Simulation summary

Within DFT-r2SCAN, a sheet of Ge2SeS is found to have an E_vac − E_CBM of 3.1 eV.
The (100) surface of Cs3BrI2 (Cmmm) (9.4 Å film) was studied in DFT-PBEsol, where its E_vac − E_CBM equals 1.5 eV.
The (100) surface of InAl4Sb5 (Imm2) (6.7 Å film) was studied in vdW-DF-cx, where its E_vac − E_CBM equals 4.6 eV.
A nanosheet of Al2 I2 P2 Zn1 was studied in LAK (remark: doubtful), where its E_vac − E_CBM equals 3.0 eV.